DFT results

Ga2AlP3 (space group No. 44), (100) slab, 3.9 Å film
functional: PBEsol
IP: 5.73 eV

KMgAs (space group No. 59), neutral magnesium vacancy defect, under -3% of biaxial strain in the (100) plane (on the ordered crystal's own axes), 24-atom cell, from the pure elements
functional: PBE
ΔEf: 2.97 eV

high-temperature clinoenstatite (MgSiO3), (001) slab, 7.4 Å film
functional: PBE
EA: 3.26 eV

Mo4Se3Te5 (space group Pm)
functional: LDA
density of electronic states g(E) within roughly 0.4 eV on either side of the Fermi level: 0.343 states/eV per atom
Hill shear modulus: 22.56 GPa
VRH Young's modulus: 58.80 GPa
Poisson's ratio (Voigt–Reuss–Hill average): 0.303

MgGeAs2 (space group No. 33), (010) slab, 8.4 Å film
functional: PBEsol+D3
theoretical min. direct gap: 1.260 eV

trigonal Te (space group No. 152), substitutional arsenic dopant, 1 in 27
functional: r2SCAN+D3(BJ)
remark: doubtful: it includes the strain energy of another functional's geometry
ΔE_sub: 0.32 eV

LaO (space group No. 225), (110) slab, 3.6 Å film
functional: PBE
remark: doubtful: it includes the strain energy of another functional's geometry
specific surface energy: 1.17 J/m2

TaW (space group No. 67)
functional: PET-OMat-S (machine-learned potential)
ΔHf: -0.05 eV per atom

Ti4TeS3 (space group P-6m2)
functional: LDA (VWN)
density of electronic states g(E) within roughly 0.4 eV on either side of the Fermi level: 0.729 states/eV per atom

TaMoSe3Te (space group No. 156)
functional: r2SCAN+rVV10
remark: doubtful
density of electronic states g(E) within roughly 0.4 eV on either side of the Fermi level: 0.405 states/eV per atom

η2-AlCu, (100) slab, 6.0 Å film
functional: r2SCAN
work function: 4.32 eV

BiSbSTe2 (space group No. 160), 2D slab, 2 layers
functional: HSE06
theoretical VBM–CBM gap: 0.59 eV

Ti3MoSi8 (space group No. 44), neutral silicon vacancy defect (next to 2 Mo, 4 Si and 2 Ti), 36-atom cell, from the pure elements
functional: PBE
ΔEf: 0.25 eV

EuCd2As2 (space group No. 164), (0001) slab, 7.1 Å film
functional: r2SCAN
maximum spin magnetic moment on a single atom: 6.850 Bohr magnetons

InGaAsSb (space group No. 156), neutral indium antisite on the gallium site, 36-atom cell, from the pure elements
functional: PBEsol
ΔEf: 0.23 eV

AlIn5P2As3Sb (space group No. 1)
functional: r2SCAN
theoretical VBM–CBM gap: 0.55 eV